When Sc2Na2SeTe3 (space group C2) is calculated with GGA-PBEsol, the enthalpy of formation is -1.0 eV per atom. When ScZrRuIr (space group F-43m) is calculated with PET-OMat-S (machine-learned potential), the B_0 is 169 GPa. We ran optB86b-vdW on CoMn (space group Pmma) and found that its wavenumber of the lowest-lying optical phonon at the Brillouin zone centre (negative if imaginary) is 151.0 cm⁻¹. We ran LDA on ZnCdMg2Se4 (space group P-4m2) (+2% biaxial strain in (110), no Poisson relaxation) and found that its calculated smallest direct gap is 1.202 eV. When Zn4OTe3 (space group P-43m) (ε_biax = +1.5% in the (001) plane) is calculated with PET-OMAD-S (machine-learned potential), the atomic volume is 23 Å^3/atom. When CuAg2Mg (space group I4/mmm) (ε_biax = -2.4% in the (110) plane) is calculated with PET-OMAD-S (machine-learned potential), the strain energy is 8.939 meV per atom and the average of the two in-plane principal stresses (tension taken as positive) is -3.857 GPa. We ran r²SCAN+SOC on Cu3YB2 (space group P6/mmm) and found that its N(E) within ~0.2 eV of E_F is 0.466 states/eV per atom. When TiHf2SSe5 (space group Cm) (pressure: 1.5 GPa) is calculated with r²SCAN+D3(BJ), the atomic volume is 23 Å^3/atom. When RbCa2O6At (space group R-3) is calculated with HSE06, the enthalpy of formation is -1.7 eV per atom. When VMoC (space group P2_1/m) is calculated with PET-OMat-S (machine-learned potential), the B_0 is 226 GPa. When CoRuZrSc (space group F-43m) is calculated with r²SCAN (remark: doubtful: a missing or small moment may come from starting with too little spin, or none; without LO-TO splitting), the highest optical phonon frequency at Γ is 259 cm⁻¹. We ran GGA-PBEsol on Zn3CdO4 (space group P-4m2) (+1% axial strain in the [001] direction) and found that its strain energy is 0.197 meV per atom and its uniaxial normal stress (compression negative) is 0.506 GPa.